Compound, Symmetry, Theory, Result
Ca3Zn2Ge3, Cmcm, DFT (r2SCAN), density 4.54 g/cm³; energy above competing phases 49 meV/atom; cohesive energy 3.22 eV/atom; states at Fermi level 0.08 per eV per atom
Cu2ZnSiTe2Se2, P1, hybrid DFT (HSE06), calculated band gap 1.7 eV